DFT results

LiNa2SbO4 (11-20) [P-6m2, No. 187], 5.4 Å film | MACE-MPA-0 (machine-learned potential) | surface energy 0.21 J/m2
Nb3TaN4 (100) [Imm2, No. 44], 7.3 Å film | PET-MAD-S 1.6 (machine-learned potential) | surface energy 3.36 J/m2